First-principles data

1. GeTe (Ibam): LDA (remark: doubtful: it includes the strain energy of another functional's geometry) total energy with respect to the NaCl-type structure 176.5 meV/atom
2. LiCl (F4̄3m): PBE total energy with respect to the NaCl-type structure -19.08 meV/atom
3. GeSe (P6₃/mmc): PET-OMAD-S (machine-learned potential) (remark: doubtful: it includes the strain energy of another functional's geometry) total energy with respect to the NaCl-type structure 64.00 meV/atom
4. VN (P4/nmm): GFN1-xTB (tight binding) (remark: doubtful) total energy with respect to the NaCl-type structure 0.12 meV/atom